Simulation summary

Within r2SCAN meta-GGA, the Er_Si defect in HfSiO₄ (hafnium orthosilicate) (space group I4₁/amd) (remark: this charge state isn't settled) is found to have a closest erbium–oxygen distance, charge state +3 of 1.99 Å, an off-center displacement of Er (charge state +3) of 1.56 Å, a closest erbium–oxygen distance, charge state +2 of 2.02 Å, an off-center displacement of Er (charge state +2) of 1.38 Å, a closest erbium–oxygen distance, charge state 0 of 2.00 Å and an off-center displacement of Er (charge state 0) of 0.52 Å.
The Er_Li defect in ferroelectric LN (space group R3c) was studied in HSE06 hybrid DFT, where its closest erbium–oxygen distance, charge state +2 equals 2.16 Å, its off-center displacement of Er (charge state +2) equals 0.28 Å, its closest erbium–oxygen distance, charge state +1 equals 2.14 Å and its off-center displacement of Er (charge state +1) equals 0.24 Å.
Within HSE06 hybrid DFT, Er at the In position in bixbyite indium oxide (space group #206) (at the 24d position, 6 × O at ⟨d⟩ = 2.19 Å) is found to have a closest erbium–oxygen distance, charge state 0 of 2.20 Å and an off-center displacement of Er (charge state 0) of 0.01 Å.